Simulation summary

Calculations on Mn(SO4)F (C2/c) with HSE06 yield a calculated band gap of 1.76 eV. With r2SCAN, we obtain for MgN4Nb2Sc (No. 10) a nearest neighbours (Nb–N) of 2.18 Å, a nearest neighbours (Mg–N) of 2.19 Å and a nearest neighbours (Sc–N) of 2.21 Å. With r2SCAN+rVV10, we obtain for C2H18CdN2O12S2 (No. 2) an electron mass (at 6° from [101]) of 0.68 m_e, an electron mass (at 18° from the normal to the ac plane) of 0.82 m_e and an electron mass (at 17° from [10−1]) of 1.1 m_e. Calculations on Ag3Br8Ir (No. 166) with r2SCAN+rVV10 yield a states at Fermi level with spin-orbit coupling of 0.86 per eV per atom. With r2SCAN, we obtain for CaFeAl4 (Pmma) a net magnetic moment of 0.00 μB per atom. Calculations on C12H11BrO4S (No. 2) with r2SCAN+rVV10 shifted to the HSE06 gap yield a refractive index at long wavelengths of 1.76, an electronic permittivity of 3.11, a refractive index at 589 nm of 1.80, a birefringence at long wavelengths of 0.315, a birefringence at 589 nm of 0.360 and a Abbe number of 25. Calculations on AgAl2Au2La (No. 164) with r2SCAN yield a formation energy of -0.62 eV per atom. Calculations on Rh4Sb3Si (No. 6) with r2SCAN yield an absorption of a small sphere in water (400 to 700 nm) of 12 μm²/μm³ and an absorption of a small sphere in water (700 to 1350 nm) of 4.0 μm²/μm³. With r2SCAN, we obtain for Ca6AuIn5 (Cmmm) (remark: metallic, and in good metals electrons carry most of the heat) a bulk over shear modulus of 1.99, a longitudinal sound speed of 3.62 km/s, a transverse sound speed of 1.99 km/s, a mean sound speed of 2.22 km/s, a Debye temperature of 219 K and a minimum lattice thermal conductivity of 0.46 W/(m K). Calculations on As4Hg9O16 (No. 161) with r2SCAN yield a formation energy of -0.88 eV per atom. Calculations on CaInPt (No. 189) with r2SCAN yield a plasma frequency of 3.90 eV, a rms Fermi velocity of 5.42 ×10⁵ m/s, a resistivity times mean free path of 19.2 ×10⁻¹⁶ Ω m², a lowest plasma frequency of 3.79 eV, a highest plasma frequency of 4.12 eV and a resistivity times mean free path along best axis of 18.2 ×10⁻¹⁶ Ω m². Calculations on GaRu3Sc4 (No. 166) with r2SCAN yield a volume of 16.8 Å³ per atom. With r2SCAN, we obtain for CSc5Se5 (No. 12) a reflectance (450 nm) of 34 %, a reflectance (550 nm) of 32 %, a reflectance (633 nm) of 30 % and a reflectance (650 nm) of 29 %. Calculations on BaO8RhV2 (No. 147) with r2SCAN yield a mean electron effective mass of 21.00 electron masses. With r2SCAN, we obtain for Ag5FS2 (No. 8) a permittivity at 633 nm (ε1) of 8.0 and a permittivity at 633 nm (ε2) of 7.1. Calculations on the 193Ir Mössbauer parameters of CaIrRuSi2 (No. 119) with r2SCAN yield an isomer shift against Ir metal (Ir) of 0.10 mm/s. Calculations on YCrFeSi2 (I-4m2) with r2SCAN yield a volume of 15.8 Å³ per atom. Calculations on MgMn6P4 (No. 187) with r2SCAN yield a mean Bader charge (Mg) of 1.66 e, a mean Bader charge (Mn) of 0.58 e and a mean Bader charge (P) of -1.28 e. Calculations on Ag5Mn2F12 (C2/m) with HSE06 yield a calculated least direct gap of 2.04 eV. With r2SCAN, we obtain for Mo8Ta3V (No. 71) a volume of 15.9 Å³ per atom. Calculations on O4ScU (No. 14) with r2SCAN+U yield a volume of 13.7 Å³ per atom. With r2SCAN shifted to the HSE06 gap, we obtain for F6Na2RbSb (No. 146) a refractive index at 589 nm (across c) of 1.56 and a refractive index at 589 nm (along c) of 1.51. With r2SCAN, we obtain for LaMg2N4Ta (No. 31) a gap slope with pressure of 13.0 meV/GPa, a calculated gap slope with log volume of -1.43 eV and a hydrostatic bulk modulus of 110 GPa. Calculations on LiTb5Sn3 (P63/mcm) with r2SCAN yield a net spin moment without 4f moments (with spin-orbit coupling) of 2.61 μB per formula unit.